Calculated properties

* trigonal ordered Rb$_{0.5}$Na$_{2.5}$As (P3m1): hybrid DFT (HSE06) calculated E$_{g}$ 0.46 eV
* tetragonal SnZn$_{2}$Te$_{4}$ (I-42m): hybrid DFT (HSE06) calculated E$_{g}$ 1.15 eV
* Lu2Cu2SrPbS6 (Amm2): hybrid DFT (HSE06) calculated E$_{g}$ 2.59 eV
* triclinic C$_{14}$H$_{14}$N$_{4}$O$_{6}$ (P-1): HSE06+D3(BJ) (remark: doubtful: the cell isn't fully relaxed) calculated E$_{g}$ 3.51 eV
* AgBaCoH6 (F-43m): hybrid DFT (HSE06) calculated E$_{g}$ 4.22 eV
* orthorhombic CdBa$_{2}$S$_{3}$ (Pnma), +5.4% shear, axes [100] and [001]: rev-vdW-DF2 calculated E$_{g}$ 1.88 eV
* trigonal TiW$_{2}$S$_{2}$Se$_{4}$ (P3m1), -3.6% strain along [11-20], no Poisson relaxation: r2SCAN+D3(BJ) calculated E$_{g}$ 0.00 eV
* orthorhombic Ta$_{3}$B$_{4}$ (Immm), under biaxial strain of +2.4% in the (001) plane: SCAN+rVV10 calculated E$_{g}$ 0.00 eV
* Sr2YScAg4Zn4 (C2/m), +1.12% shear strain between [001] and [010]: hybrid DFT (HSE06) calculated E$_{g}$ 0.00 eV
* NbAg4 (R-3m): r2SCAN+rVV10 calculated E$_{g}$ 0.00 eV
* monoclinic C$_{4}$MnNS$_{5}$ (C2/c), at 4 gigapascals: HSE12s calculated E$_{g}$ 1.46 eV
* orthorhombic Ni$_{3}$Pt$_{3}$Hf$_{2}$ (Pmmm): MS0 calculated E$_{g}$ 0.00 eV
* tetragonal ZnCuCaGe$_{2}$ (I-4m2): DFT (PBEsol) calculated E$_{g}$ 0.00 eV
* 33R-SiC: DFT (PBEsol) calculated E$_{g}$ 1.87 eV [measured: band gap 3.0 eV (33R, 4.2 K)]
* wurtzite-stannite CdCu$_{2}$SiS$_{4}$: DFT (PBEsol) calculated E$_{g}$ 1.06 eV [measured: band gap 2.45 eV (wurtz-stannite, 300 K, indirect)]
* Zr2CuAsP (P3m1), at 10 GPa: DFT (r2SCAN) calculated E$_{g}$ 0.00 eV
* orthorhombic PdWSi (Pnma): hybrid DFT (HSE06) calculated E$_{g}$ 0.00 eV
* PbHf2ZrO7 (P21/m): sX-LDA calculated E$_{g}$ 3.95 eV
* rhombohedral MgInSb (R3m): DFT (PBEsol) calculated E$_{g}$ 0.00 eV
* monoclinic Cu$_{3}$AsS$_{3}$Se (Cm), under biaxial strain of -2.25% in the (010) plane: hybrid DFT (HSE06) (remark: doubtful) calculated E$_{g}$ 0.55 eV
* SnZnSSe (P3m1), +1% biaxial strain in the (0001) plane: hybrid DFT (HSE06) calculated E$_{g}$ 1.42 eV
* orthorhombic ordered VS$_{0.5}$Se$_{1.5}$ (Pmm2): rev-vdW-DF2 calculated E$_{g}$ 0.00 eV
* hexagonal SnCl$_{2}$ (P6$_{3}$mc): MS0 calculated E$_{g}$ 2.63 eV [measured: SnCl2 (Pnma): band gap 3.9 eV]
* orthorhombic IrFeLaSi$_{2}$ (F222), I-4m2 ordering: OFR2 calculated E$_{g}$ 0.00 eV